Calculated properties

GGA-PBE gives Ti2NiCu (P4/nmm) a volume per atom of 14.0 Å³ per atom.
MACE-MPA-0 (machine-learned potential) predicts that La2Br3Cl3 (P-6) (1 + 1 superlattice) has a volume per atom of 29.5 Å³ per atom.
r2SCAN meta-GGA gives PbCdSeS (R3m) a volumetric mass density of 7.240 g/cc, a mean nearest-neighbour (NN) spacing of 2.848 Å, an a of 4.114 Å, a lattice parameter c of 20.21 Å and an average distance from S to its 6 nearest neighbors of 2.879 Å.
PBE+D3(BJ) gives an ultrathin sheet of BrClPt (180°-twisted bilayer, Br-on-Pt stacking) an a of 3.769 Å, a mean nearest-neighbour (NN) spacing of 2.566 Å, a thickness t measured between outermost atomic centres of 8.195 Å and a vertical separation of the two layer centers of 5.432 Å.